Formula & Space group & System & Theory & Remark & Result \\
\hline
AlP (F-43m) with Be on 6.25% of the Al sites (1.5×10²¹ cm⁻³) & - & periodic array of neutral dopants, at the undoped r2SCAN lattice, no spin-orbit coupling & DFT-r2SCAN & the same calculation in HSE06 missed its lab check & calculated doping-induced band gap change between the host-like band edges -0.013 eV \\
ZrSSe (S-Zr-Se from the bottom) on SnSe2 bilayer midway between AbC AbC and AbC BcA stacking & - & site letters run upward, cations lowercase and anions uppercase, layers constrained to equal in-plane lattice constants & HSE06-D3(BJ) on r2SCAN+rVV10 geometries & not checked against measurements; sensitive to the layer spacing, which this method didn't relax & total energy referenced to the AbC AbC stacking order 31.83 meV per unit cell \\
reaction 5 Mo((CH3)3CN)2(N(CH3)2)2(g) + 3 SiHCl3(g) → Mo5Si3(s) + 15/2 CH3C(CH2)CH3(g) + 10 CH3NCH2(g) + 10 HCN(g) + 12 H2(g) + 9 HCl(g) & - & - & r2SCAN+rVV10//rev-vdW-DF2 & this method missed its lab check, putting depositions too far uphill & electronic contribution to the reaction energy 42.30 eV; reaction free energy ΔG(T = 200 °C, p_i = 1 bar for each gas) 8.76 eV; reaction free energy ΔG(T = 300 °C, p_i = 1 bar for each gas) 2.85 eV; reaction free energy ΔG(T = 400 °C, p_i = 1 bar for each gas) -3.08 eV \\
gaseous Nb(CF3)Cl4 & - & name: tetrachloro(trifluoromethyl)niobium & ωB97M-V//ωB97X-D3(BJ) & not checked against measurements & vertical IE 10.94 eV; ionization energy (adiabatic) 9.13 eV; vertical electron affinity EA_v 2.90 eV; electron affinity E(optimized neutral) − E(optimized anion) 3.48 eV; first VDE of the corresponding monoanion 3.93 eV \\
bixbyite indium oxide & - & point defect P_{O}, charge +2, spin 1/2, about C1 symmetry, nucleus: In with 5 O at 2.11 to 2.23 Å and 1 P at 2.74 Å, 2.74 Å from the atom with the most spin & DD-PBE0 on HSE06 geometries & this charge is never the stable one; the isotropic part lacks core polarization & isotropic hyperfine coupling constant a_iso for ¹¹⁵In -2.84 MHz; axial hyperfine parameter b for indium-115 (with A∥ = a + 2b) 21.5 MHz \\
Si(100)-2×1 fully terminated by H–Si–Si–H dimers & - & reaction Si-H* + InCl3 → Si-InCl2* + HCl (ligand exchange on a hydrogen-ended surface), simulation box cross-sectional area: 1.18 nm2 & r2SCAN+rVV10 & other bonds change too & TS bond length of the new H-Cl bond 1.77 Å; TS bond length of the new In-Si bond 2.60 Å; saddle-point distance R(Si···H) of the bond broken in the reaction 1.88 Å; saddle-point distance R(In···Cl) of the bond broken in the reaction 2.58 Å; lower limit of the transition-state imaginary vibrational frequency 809 cm⁻¹ \\
Pca2₁ ZrO2 with Si on 3.12% and Ce on 3.12% of the cation sites & - & zero stress, one Zr30SiCeO64 special quasirandom structure (SQS) & r2SCAN+rVV10 & - & V per cation 34.00 Å^3; ⟨δ_polar⟩ of the anions from fluorite sites 0.254 Å \\
ruthenium (Ru) & P63/mmc & point defect Ta_{Ru}, 96 atoms in the defect-free supercell & DFT-r2SCAN & - & Bader charge on Ta 1.36 e; d_min(Ta-Ru) 2.68 Å; displacement of Ta from the ideal lattice site 0.00 Å; Ta coordination number (CN) 12; relaxation volume 4.1 Å^3; algebraically smallest principal value of the double-force tensor 8.0 eV \\